Simulation summary

Crystal  Symmetry  System  Functional  Remark  Result
Cu(111) with no preadsorbed species  -  band of the bend of CH bonded to two C (mixed with the bend of CH bonded to two C and Cu; the 7th highest in wavenumber of 8 such; one mode per cell) at the reacting site after the step aniline → NHPh* + H* (aniline dissociates at a bond to H), 0.9 nm² cell  rev-vdW-DF2  such values missed their lab check in r2SCAN+rVV10; the product may have lower forms  harmonic frequency ω 795 cm⁻¹
bare Ru(0001) versus amorphous Si2N2O with 1.7 NH2, 3.4 OH and 3.4 NH per nm²  -  initial uptake of tricarbonyl(trimethylenemethane)ruthenium after the inhibitor aniline (100 Pa; a layer with a one-molecule gap in each cell wherever it stays), precursor at 10 Pa  transition-state theory on optB88-vdW//r²SCAN+rVV10 (no better than guessing on published processes)  r2SCAN+rVV10 missed its lab check on sticking probabilities; first steps on ideal surfaces, not a film's selectivity; one patch of a glass that a learned potential made; the limits are for a further step that takes 1 s or no time; the slab has a lower form; this approach missed its lab check on selectivity; uptake on Ru(0001) may be too high  lower bound on the orders of magnitude by which uptake is faster on Ru(0001) than on Si2N2O at 150 °C 6.9; lower bound on the orders of magnitude by which uptake is faster on Ru(0001) than on Si2N2O at 250 °C 6.5; lower bound on the orders of magnitude by which uptake is faster on Ru(0001) than on Si2N2O at 350 °C 6.2; upper bound for the uptake rate on Ru(0001) relative to that on Si2N2O, as log10, at 150 °C 10.9; upper bound for the uptake rate on Ru(0001) relative to that on Si2N2O, as log10, at 250 °C 11.8; upper bound for the uptake rate on Ru(0001) relative to that on Si2N2O, as log10, at 350 °C 10.5
amorphous InGaZnO4 quenched at 270 K/ps  -  Ga atom (bonded to 4 O and 1 H; to 4 O without the defect; 1.71 Å from the defect) at an O vacancy holding two H (charge +2; as one H on metal and a hydroxyl; the missing O was bonded to 1 In, 1 Ga and 2 Zn; nearest metals Ga at 1.8 Å, Zn at 2.1 Å, In at 2.3 Å, Zn at 2.5 Å and Zn at 3.3 Å)  HSE06 on r²SCAN geometries  such values missed their lab check; a learned potential made the glass  C_Q(⁷¹Ga) 15.4 MHz
amorphous Si3N4 with 4.3 NH2 and 4.3 NH per nm²  -  tricarbonyl(trimethylenemethane)ruthenium adsorbed, 1.16 nm² cell  rev-vdW-DF2//r²SCAN+rVV10  not checked against measurements; one patch of a glass that a learned potential made; the slab has a lower form  molecular adsorption energy (negative if bound) -0.58 eV
4H-silicon carbide  -  silicon-site calcium, on the quasi-cubic site of Si, net spin 2 μB at charge 0 and 1 μB at charge -1  HISS  the spin is unsure; such values missed their lab check  emission linewidth at 0 K for electron capture by the 0 charge state 0.42 eV; photoluminescence linewidth at 0 K for recombination of a valence-band hole with the defect in charge state -1 0.41 eV
a-HfO2 with a surface OH coverage of 6.7 per nm²  -  inhibitor layer of methanethiol (bound by MeSH + OH* → CH3S* + H2O), 1.19 nm² cell, 0.8 molecules per nm²  r²SCAN+rVV10  one patch of a glass that a learned potential made  fraction of the surface shadowed by the molecules' van der Waals spheres 0.15; maximum pinhole diameter 10.2 Å; mean top-atom height of the adsorbed molecules above the surface 1.6 Å
corundum (aluminum oxide)  -  aluminum-site scandium, charge 0, atom: O with 3 Al at 1.84 to 1.98 Å and 1 Sc at 2.13 Å, 2.1 Å from the defect  HSE06 ΔSCF on r²SCAN geometries  such values missed their lab check  EB(O 1s) − EB(O 1s, perfect crystal) -0.23 eV
W (110), bare  -  FC6H4NH2 adsorbed, 1.13 nm² cell  r²SCAN+rVV10  -  nearest-neighbor distance from the molecule's C to surface W 2.15 Å; nearest-neighbor distance from the molecule's N to surface W 2.28 Å; increase in d(C-C) over its gas-phase value for the adsorbed molecule's most stretched C-C bond 7 %; q_Bader of the adsorbed molecule -1.30 e
Rh(C2H4)2* → Rh(C2H4)* + C2H4* on Rh(211)  -  -  harmonic transition-state theory on r²SCAN+rVV10//rev-vdW-DF2  the same calculation in rev-vdW-DF2 missed its lab check on barriers; a pose with a barely broken bond is lower; the barrier may be too low, as DFT didn't follow the whole path; an earlier saddle may be higher; the slab's lower magnetic state isn't used  lg(k_fwd/s⁻¹) at 200 °C 9.0; lg(k_fwd/s⁻¹) at 300 °C 9.6; lg(k_fwd/s⁻¹) at 400 °C 10.0
the reaction Ru(dmbd)* → Ru* + dmbd* on Ru(0001)  -  dmbd: 2,3-dimethylbutadiene  harmonic transition-state theory on rev-vdW-DF2  this method missed its lab check on barriers; DFT didn't follow the whole path  lg(k_fwd/s⁻¹) at 200 °C 4.7; lg(k_fwd/s⁻¹) at 300 °C 5.8; lg(k_fwd/s⁻¹) at 400 °C 6.7; log10 of the reverse reaction rate per site in s⁻¹ at unit coverages and 300 °C 5.1
all-amorphous Al2O3-on-In3GaZn2O8 stack  -  Al atom (bonded to 4 O at 1.74 to 1.82 Å; 4.8 Å from the defect's centre; 0.3 Å into the amorphous In3GaZn2O8 from the interface) at an O vacancy with added NH (charge +3; spin moment 1 μB; 1.0 Å into the amorphous In3GaZn2O8 from the interface) in a stack  r²SCAN ΔSCF on HSE06 geometries  atoms' shifts narrowly missed their lab check; one small model of the interface; the mean of any spin-split line; includes a wider rearrangement of the stack; atoms move off their sites; the frozen core made Al's shifts 12% off in test molecules; includes this model's interface dipole  Al 2p core-level shift with respect to the mean binding energy in the interior of a-Al2O3 without the defect 0.14 eV
(101) surface of α-cristobalite SiO2 with a single-silanol density of 4.9 nm⁻²  -  surface O atom (bonded to H and Si, and to Ga of the adsorbate; donating an H bond to O; 0.1 Å below the adsorbate-free surface's top heavy atom) beside the adsorbed product of the step O-H* + GaMe3 → O-GaMe2* + CH4, coverage 0.61 per nm²  r²SCAN on r²SCAN+rVV10 geometries  the product may have lower forms  O Bader charge (ground state) -1.48 e; Q_Bader of O (final state, incl. core-hole charge) -1.03 e
amorphous oxide of Ga and Zn in the atomic ratio 1:1  -  Zn atom (neighbours O at 1.95, 1.95 and 2.05 Å; nearest metal Ga at 2.64 Å; 4.6 Å from the defect) at an O vacancy holding one H (charge 0; as H on metal; the missing O was bonded to 2 Ga and 2 Zn; nearest metals Zn at 1.9 Å, Zn at 2.0 Å, Ga at 2.4 Å, Ga at 2.4 Å and Zn at 3.1 Å)  LAK on r²SCAN geometries  not checked against measurements; a learned potential made the glass; the isotropic part lacks core polarization; this form is never the stable one in HSE06  isotropic ⁶⁷Zn hyperfine coupling constant 185 MHz; principal value of A(⁶⁷Zn) with the smallest magnitude 176 MHz; principal ⁶⁷Zn hyperfine coupling constant of intermediate magnitude 176 MHz; ⁶⁷Zn hyperfine coupling Azz (largest-magnitude principal value) 204 MHz
cubic Y2O3  Ia-3  F on O's site next to interstitial H, in its lowest form at each charge  DFT (r2SCAN)  the pair may not be bound; not checked against measurements  P_min (q = +2, EF at VBM), lowest principal value of the elastic dipole tensor Pij (P > 0 for expansion) 2.4 eV; P2 (principal elastic dipole components ordered P1 ≤ P2 ≤ P3, positive = expansive), q = +2, EF = E_VBM 4.7 eV; maximum eigenvalue of the elastic dipole tensor Pij for q = +2 and EF = E_VBM (positive = expansive) 6.3 eV
Be-Sn co-doped wurtzite AlN with 8.33% Be and 8.33% Sn on the cation sites  -  stress-free, one quasi-random Al40Be4Sn4N48 cell  r²SCAN+rVV10  -  crystallographic density 3.724 g/cc; effective frequency of polar phonons polarised perpendicular to c 630 cm⁻¹; effective frequency of polar phonons polarised along c 577 cm⁻¹
the aqueous cleavage of the Al-O bond of Al(OH)2(H2O)-OAl(OH)2(H2O) (a cluster model of Al2O3) by HO2⁻ (keeping its O-O bond)  -  3 further explicit waters, etchant at 1 mol/L, a path on which the metal first binds the new group  r²SCAN-D4/SMD//B3LYP-D4  this method missed its lab check; in ωB97M-V/SMD it lies below a neighboring minimum, so is no barrier from that side; includes the metal's uptake of water; the metal may hold too few waters; forms with a further bridge, which can be much lower, were left out  ΔG of TS1 for Al-O bond formation at 25 °C with respect to the separate reactants -26.9 kJ/mol; Gibbs energy ΔG at 25 °C of transition state 2 (2 hydrogen transfers) referenced to infinitely separated reactants -40.4 kJ/mol
adsorbed Co(CH2CHCH) on Co/Si-terminated CoSi(100)  -  -  RPBE//rev-vdW-DF2  the same calculation in rev-vdW-DF2 missed its lab check  formation energy (reference species: Co(s), CH4(g), H2(g)) 4.02 eV
gas-phase EI fragmentation GaF2I + e⁻ → [GaFI]⁺ + F + 2e⁻  -  -  CCSD(T)//ωB97X-D3(BJ)  not checked against measurements  0 K thermochemical threshold energy 13.26 eV
a shorted capacitor of polar (Pca21) Hf0.5Zr0.5O2 (001) between Mo(110) electrodes  -  8 cation planes thick, ordered alloy, bcc Mo strained to fit the film, abrupt single-domain model, polarization counted from cubic fluorite, with 1 O added for each outermost cation at its top interface, at the top electrode  PBEsol with a finer k-mesh on r²SCAN+rVV10 geometries  the same calculation in r2SCAN+rVV10 missed its lab check; includes any change in the interface's bonding  change in electron Schottky barrier height on polarization reversal (P away from minus toward the electrode) 0.27 eV
cleavage of the Si–O bond in Si(CH3)3-OSi(OH)3 (a model cluster for a silylated oxide or low-k dielectric) by aqueous OH⁻  -  3 further explicit waters, etchant at 1 mol/L, associative path  LC-ωPBE-D3(BJ)/SMD//B3LYP-D4  this method missed its lab check  Gibbs free energy of association of the separated reactants into the reactant complex at 25 °C -4.8 kJ/mol; ΔG of TS1 for Si-O bond formation at 25 °C with respect to the separate reactants 79.5 kJ/mol; Gibbs free energy of the intermediate (adduct) relative to the separated reactants at 25 °C 70.3 kJ/mol; ΔG of TS2 vs. separated reactants (Si–O cleavage, 25 °C) 78.4 kJ/mol; free energy of the product complex with respect to the isolated reactants at 25 °C 8.8 kJ/mol
(10-14) facet of FeCl2  -  reaction Fe* + 2 Cl* + 2 Hacac(g) → Fe vacancy + Fe(acac)2(g) + 2 HCl(g) at a top Fe atom (originally bonded to 5 Cl), 1.50 nm² cell  HSE06-D3(BJ)//r²SCAN+rVV10  r2SCAN+rVV10 missed its lab check on which materials etch; includes a rearrangement of the surface; the vacancy's form may be peculiar to r2SCAN+rVV10  overall reaction energy, normalized per atom removed 3.24 eV
gaseous Pt(OH)2  -  name: dihydroxoplatinum  ωB97M-V//ωB97X-D3(BJ)  the singlet is spin-contaminated, so the true gap may differ much; a ground state's spin is unsure  E(singlet) − E(triplet) 0.10 eV
gaseous SiCl(OH)2⁻  -  singlet, anion of: chlorodihydroxosilicon  ωB97X-D3(BJ)  -  interatomic distance d(Si-Cl) 2.340 Å; shortest distance from the central silicon atom to a ligand oxygen atom 1.709 Å; longest Si–O distance from the central atom to a ligand 1.719 Å; min ∠Cl-Si-O 92 deg; ∠(Cl–Si–O)_max 94 deg; θ(O–Si–O) 103 deg
gas-phase reaction GeMeCl3 → GeMeCl2 + Cl  -  -  a collision-limit estimate on ωB97M(2)//PBE0-D3(BJ)  not checked against measurements  log10 k∞ (s⁻¹), upper bound, 200 °C -26.2; log10 k∞ (s⁻¹), upper bound, 300 °C -18.5; log10 k∞ (s⁻¹), upper bound, 400 °C -13.2